BaSrMgAsP (Cmc21, orthorhombic); HSE06; calculated smallest valence-to-conduction band separation at the same k-point: 1.74 eV; calculated band gap including spin-orbit coupling: 1.51 eV
Rb4IrO4 (C2/m, monoclinic); HSE06; calculated smallest valence-to-conduction band separation at the same k-point: 2.42 eV